- amorphous Ag₂₄Ge₂₄S₅₂: r2SCAN+rVV10 (remark: a learned potential made the glass) mass per unit volume 4.517 g cm⁻³, Young's modulus of elasticity 33.2 GPa, mean number of nearest neighbours 3.73, bond length averaged over all bonds 2.465 Å, formation energy -0.216 eV/atom
- amorphous Co₅₈B₂₁Fe₁₅Ta₆: DFT (r2SCAN) (remark: a learned potential made the glass) mass per unit volume 9.007 g cm⁻³, mean number of nearest neighbours 12.0, bond length averaged over all bonds 2.439 Å, formation energy -0.00272 eV/atom
- amorphous Si₀.₉B₀.₁O₁.₄₁₈N₀.₃₅₅: r2SCAN+rVV10 (remark: a learned potential made the glass) mass per unit volume 2.204 g cm⁻³, Young's modulus of elasticity 79.0 GPa, average cation coordination number 3.86, bond length averaged over all bonds 1.630 Å, formation energy -2.45 eV/atom
- amorphous Si₄₁Te₅₉: r2SCAN with HSE06's shift (remark: a learned potential made the glass; this method failed a lab check: Tauc gap, between like materials) computed Tauc band gap 1.18 eV
- amorphous 44.6La₂O₃-33.9Nb₂O₅-21.4ZrO₂ (mol%): r2SCAN with HSE06's shift (remark: a learned potential made the glass) computed Tauc band gap 4.80 eV, refractive index at a wavelength of 633 nm 2.107
- amorphous H44C30Si16O10 at 2.336 g/cm³: r2SCAN with HSE06's shift (remark: a learned potential made the glass; this method failed a lab check: refractive index) refractive index at a wavelength of 633 nm 2.007
- amorphous Mo₇₃N₂₇: DFT (r2SCAN) (remark: a learned potential made the glass) mass per unit volume 9.208 g cm⁻³, mean number of nearest neighbours 10.8, bond length averaged over all bonds 2.689 Å, formation energy -0.0461 eV/atom
- amorphous Ga20Ge18S62: DFT (r2SCAN) (remark: a learned potential made the glass) static relative permittivity 9.47